Computed values

At the LDA level, In substituting for Au in AuCaZn₃ in C2/c (1 in 6) shows a density of states within about 0.4 eV of the Fermi level of 0.447 states/eV per atom.
At the HSE03 level, a SSb₄Sc₅(100) slab in I4/mmm (8.1 Å film) shows a density of states within about 0.2 eV of the Fermi level of 0.346 states/eV per atom.
At the HSE06 level, Rb substituting for Ba in BaSrHfZrO6 in P21 (1 in 4) shows a calculated widest gap near the Fermi level of 5.244 eV and a calculated gap between filled and empty levels of 0.000 eV.
According to PBEsol, a ScSiTi(001) slab in P4/nmm (14.3 Å film) has a density of states within about 0.2 eV of the Fermi level of 0.833 states/eV per atom.
According to PBEsol, Bi substituting for Ge in a sheet of AlGe₂O₆Ta (1 in 6) (remark: doubtful) has an electron affinity of 3.09 eV.
At the SOGGA level, C substituting for B in BNiRh₂Y in P2/m (1 in 6) (remark: doubtful: it includes the strain energy of another functional's geometry) shows a substitution energy of 1.52 eV.
According to HSE06, AsPtY in P6₃/mmc has a density of states within about 0.4 eV of the Fermi level of 0.189 states/eV per atom.
According to r2SCAN+D3(BJ)-ATM, a Ca₂In₃Pd₂(110) slab in C2/m (8.0 Å film) has a surface energy of 1.17 J/m2.
At the r²SCAN level, a (100)-oriented slab of NiS₂ (about 9 Å thick, with Se for the outermost S) shows a density of states within about 0.2 eV of the Fermi level of 0.662 states/eV per atom.
According to r²SCAN, ordered Hf₀.₅Ti₄.₅Ge₃ in P312 has a density of states within about 0.4 eV of the Fermi level of 0.675 states/eV per atom.
At the PBEsol+SOC level, AlFe₃ in I4/mmm shows a net magnetic moment of 1.44 μB/atom. Experimentally, AlFe3 (Fm-3m) has a saturation moment per atom of 1.3 μB.
At the PBEsol level, BaIr₂ in P4₃32 (remark: without LO-TO splitting) shows a highest zone-center phonon frequency of 238 cm-1.
According to r²SCAN, a Br₃RbV(101̄0) slab in P6₃/mmc (12.7 Å film) has a net magnetic moment of 0.60 μB/atom.
At the r²SCAN level, O substituting for N (site 1 of 5) in ordered Sc₀.₂₅In₀.₂₅Al₀.₅N in R3̄m (4.17% O) shows a lattice constant a of 3.052 Å, a lattice constant c of 60.31 Å, a mean distance from the doped site to its 6 nearest neighbours of 2.301 Å and a change in volume per atom of 0.150 %.
At the r²SCAN level, Sn substituting for Ga in Al₃GaN₃P in Cm (1 in 4) shows a lattice constant a of 12.53 Å, a lattice constant b of 3.253 Å, a lattice constant c of 5.831 Å, a mean distance from the doped site to its 4 nearest neighbours of 2.447 Å and a change in volume per atom of 3.059 %.
According to r2SCAN+SOC, AuCu₂Y₄Zn in R3̄m (remark: doubtful: it includes the strain energy of another functional's geometry) has a formation energy of -0.47 eV/atom.
At the r²SCAN level, an ordered In₀.₅Ga₀.₅S(010) slab in P2₁/m (9.2 Å film) shows an ionization energy of 5.04 eV.
According to HSE06, Nb₁₃Ti₃ in Amm2 has a density of states within about 0.4 eV of the Fermi level of 1.176 states/eV per atom.
According to MS-B86bl, an AgAu(001) slab in Imma (12.1 Å film) (remark: doubtful: it includes the strain energy of another functional's geometry) has a surface energy of 0.96 J/m2.
At the r²SCAN level, a neutral O vacancy (3-fold site) in beta-FeLiO₄P (28-atom cell) shows a largest shift of a host atom of 0.213 Å.
At the PBEsol level, an ordered Sc₀.₂₅In₀.₅Ga₀.₂₅N(010) slab in Cm (8.0 Å film) shows a work function of 4.41 eV.
According to PBEsol, a GaNiPdSc(110) slab in F4̄3m (6.5 Å film) has a density of states within about 0.2 eV of the Fermi level of 0.650 states/eV per atom.
According to r²SCAN, PtS₃SeTe in P1̄ (remark: doubtful: the gap is so narrow that the bands may be inverted) has a hole mass (harmonic mean over directions) of 0.692 m_e.
According to PBEsol, Fe₅O₈ in C2/m has a longitudinal speed of sound in a polycrystal of 7.131 km/s, a transverse speed of sound in a polycrystal of 3.398 km/s and an elastic Debye temperature of 538.7 K.